{"compound": "ordered NiZnSb0.5As0.5", "space_group": "P4mm, #99", "system": "arsenic-site gallium, 1 in every 4 substituted", "method": "PBEsol", "density of states within about 0.4 eV of the Fermi level [states/eV per atom]": 0.374}
{"compound": "TaNbO5", "space_group": "P2/m", "system": "As substituting for O (site 5 of 6), 10% As", "method": "LDA", "remark": "doubtful", "net spin moment of the cell [μB]": 0.092, "largest spin moment on one atom [μB]": 0.033}
{"compound": "Sc5InN6", "space_group": "C2/m, #12", "system": "neutral nitrogen vacancy (next to 6 Sc), 36 atoms per supercell, pure elements as reference", "method": "PBEsol", "formation energy [eV]": 3.76}
{"compound": "PtNiSi2", "space_group": "Pmn21", "method": "PBE", "remark": "doubtful: it includes the strain energy of another functional's geometry", "formation energy [eV per atom]": -0.54}
{"compound": "CdZn2S3", "space_group": "I-4m2", "system": "Au substituting for Cd, 1 in 5", "method": "PBE", "remark": "doubtful: the moment doesn't fit the electron count, so bands are partly filled on this k-mesh", "net spin moment of the cell [μB]": 0.853, "largest spin moment on one atom [μB]": 0.207}
{"compound": "La4BiSb", "space_group": "I4mm, #107", "method": "SevenNet-0 (machine-learned potential)", "bulk modulus [GPa]": 52}
{"compound": "CoFe", "space_group": "Cmmm, #65", "method": "PBE", "density of states within about 0.2 eV of the Fermi level [states/eV per atom]": 0.854, "mean Fermi velocity [10⁵ m/s]": 3.737, "spin polarisation near the Fermi level [%]": -59.88, "largest spin moment on one atom [μB]": 2.570, "experiment": "CoFe (ordered CsCl type, Pm-3m): ordered moment 3.05 μB (for Fe, approximate)"}
{"compound": "wurtzite AlP(10-10) slab", "system": "film 10.0 angstroms in thickness", "method": "PBEsol", "surface energy [J/m²]": 0.87}
{"compound": "CoAgAl2", "space_group": "P4/mmm, #123", "method": "PBEsol", "magnetic moment [μB per atom]": 0.13}
{"compound": "Rh2Bi", "space_group": "Fm-3m", "method": "PBEsol", "density of states within about 0.4 eV of the Fermi level [states/eV per atom]": 0.487}
{"compound": "Si4H", "system": "sheet, Cl substituted for the outermost H atoms", "method": "PBE", "ionization energy [eV]": 5.71}
{"compound": "GaB2P3", "space_group": "I-4m2, #119", "system": "phosphorus-site germanium (next to 2 B), 1 in every 15 substituted", "method": "MACE-MPA-0 (machine-learned potential)", "substitution energy [eV]": 0.89}
{"compound": "defect chalcopyrite CdAl2Se4", "space_group": "I-4", "system": "Au substituting for Cd, 1 in 5", "method": "PET-OMat-S (machine-learned potential)", "substitution energy [eV]": 1.71}
{"compound": "ordered InAl0.25Ga0.75O3", "space_group": "R3, #146", "method": "PBE", "remark": "doubtful: the cell and its end members may not have kept one structure", "energy of mixing from InAlO3 and InGaO3 in the R32 structure [meV/atom]": 0.743}
{"compound": "ordered In0.5Al0.5P0.5As0.5(11-20) slab", "space_group": "R3m, #160", "system": "film 6.1 angstroms in thickness", "method": "PBEsol", "surface energy [J/m²]": 0.78}
{"compound": "ordered MgSn0.5Ge0.5O3", "space_group": "R3, #146", "system": "neutral magnesium vacancy (site 2 of 2), 40 atoms per supercell, pure elements as reference", "method": "PET-OMat-S (machine-learned potential)", "formation energy [eV]": 8.50}
{"compound": "PtNi3Al4(100) slab", "space_group": "Cmmm, #65", "system": "film 11.6 angstroms in thickness", "method": "PBEsol", "density of states within about 0.2 eV of the Fermi level [states/eV per atom]": 0.485}
{"compound": "ordered NiGe0.5Si0.5(010) slab", "space_group": "Pmc2_1, #26", "system": "film 5.7 angstroms in thickness", "method": "PBE", "mean distance to the nearest neighbour [Å]": 2.282, "distance between the film's outermost nuclei [Å]": 4.174, "shortest distance between two atoms [Å]": 2.239}
{"compound": "ScAlO3", "space_group": "R3c", "system": "(11-20) surface, 5.1 Å film", "method": "LDA", "electron affinity [eV]": 3.09}
{"compound": "Cs3OCl(010) slab", "space_group": "Pnma, #62", "system": "film 9.0 angstroms in thickness", "method": "PBE", "ionization energy [eV]": 2.28}
{"compound": "ordered In0.2Al0.8P", "space_group": "Cm, #8", "system": "neutral aluminum vacancy (site 1 of 4), 30 atoms per supercell, pure elements as reference", "method": "LDA", "remark": "doubtful: it includes the strain energy of another functional's geometry", "formation energy [eV]": 5.23}
{"compound": "In2GaN3", "space_group": "P3m1, #156", "system": "indium-site cadmium (site 1 of 4), 25% Cd doping", "method": "HSE06", "remark": "doubtful: a missing or small moment may come from starting with too little spin, or none", "net spin moment of the cell [μB]": 0.001, "largest spin moment on one atom [μB]": 0.021}
{"compound": "InGaAlP3", "space_group": "Cm", "system": "(010) surface, 6.0 Å film", "method": "MS2", "electron affinity [eV]": 4.84}
{"compound": "TiSn3S7Se", "space_group": "Cm, #8", "method": "PBE+D3(BJ)", "volume [Å³ per atom]": 22.1}
{"compound": "1T-SnSe2", "system": "selenium-site iodine, 1 in every 18 substituted", "method": "MACE-MPA-0+D3(BJ) (machine-learned potential)", "substitution energy [eV]": -0.34}
{"compound": "Pb2CGe", "space_group": "R3m", "system": "B substituting for C, 1 in 7", "method": "PBE", "density of states within about 0.4 eV of the Fermi level [states/eV per atom]": 0.281}
{"compound": "Na2TiMoO6", "space_group": "R3, #146", "system": "titanium-site aluminum, 1 in every 4 substituted", "method": "optB86b-vdW", "computed widest gap near the Fermi level [eV]": 1.710, "computed gap between filled and empty levels [eV]": 0.000}
{"compound": "Na3Li3Cl4I2", "space_group": "P2/m", "system": "(110) surface, 3.5 Å film", "method": "PET-MAD-S 1.6+D3(BJ) (machine-learned potential)", "surface energy [J/m²]": 0.43}
{"compound": "CdZnSSe", "space_group": "P3m1", "system": "(11-20) surface, 4.1 Å film", "method": "PBE", "ionization energy [eV]": 6.11}
{"compound": "WC-type TaC(11-20) slab", "system": "film 7.6 angstroms in thickness", "method": "LDA", "remark": "doubtful", "density of states within about 0.2 eV of the Fermi level [states/eV per atom]": 0.365}
{"compound": "Hf4TaS6Te4", "space_group": "P-3m1, #164", "system": "neutral tellurium interstitial, 45 atoms per supercell, pure elements as reference", "method": "PET-MAD-S 1.6 (machine-learned potential)", "remark": "doubtful: it includes the strain energy of another functional's geometry", "formation energy [eV]": 3.21}
{"compound": "Zn6Se2STe3", "space_group": "P31m, #157", "method": "vdW-DF-cx", "remark": "doubtful: the gap is so narrow that the bands may be inverted", "electron effective mass [electron masses]": 0.08}